Computed values

With r2SCAN meta-GGA, we obtain for Mn_Ru at the (0001) I1 stacking fault in Ru (P63/mmc, no. 194) a local magnetic moment on Mn in the site adjacent to the fault plane of 3.28 μB and a local magnetic moment on Mn in the bulk-like region away from the fault of 3.08 μB. Calculations on the reaction Cl* + H* → HCl(g) (recombinative desorption) at the two atoms of one dimer (Si-Cl and Si-H) on otherwise H-covered Si(001)-2×1, calculated in a cell of four dimers (in-plane supercell area 1.18 nm²) with HSE06-D3(BJ)//r²SCAN+rVV10 (remark: not checked against measurements) yield a ΔE_rxn (separated products) of 3.02 eV. Calculations on trimethylaluminium adsorbed on a full inhibitor layer of (dimethylamino)trimethylsilane (bound by SiMe3(NMe2) + H* → SiC3H9* + C2H7N; 2.8 per nm²) on a-SiO2 slab with 4.1 surface OH per nm² (in-plane cell area 1.45 nm²) with rev-vdW-DF2//r²SCAN+rVV10 (remark: not checked against measurements; one patch of a glass that a learned potential made; the slab has a lower form) yield an adsorption energy for molecular (undissociated) adsorption, negative if favourable of -0.47 eV. Calculations on gaseous Mo(O2CH) (name: (formato)molybdenum) with ωB97M-V//ωB97X-D3(BJ) yield a ground-state spin multiplicity (2S + 1) of 6.